DFT results

At the DFT-r2SCAN level, S$_\text{O}$ in OTeU (P4/nmm) (sublattice concentration 1/8) (remark: doubtful: it includes the strain energy of another functional's geometry) shows a substitutional energy of 3.17 eV. According to DFT-HSE06, the (100) surface of SSe$_4$Sn$_5$ (I4/mmm) (d$_{slab}$ = 4.2 Å) has a theoretical lowest direct band-gap energy E$_{dir}$ of 1.958 eV.